First-principles data

Ni(CH2CHCH2)Cp adsorbed on Al-terminated NiAl(100) / detailed balance with unit sticking on RPBE//rev-vdW-DF2 (remark: the same calculation in rev-vdW-DF2 missed its lab check on binding energies) / lg(k_des/s⁻¹) at T = 200 °C: -2.5 / lg(k_des/s⁻¹) at T = 300 °C: 1.2 / lg(k_des/s⁻¹) at T = 400 °C: 3.7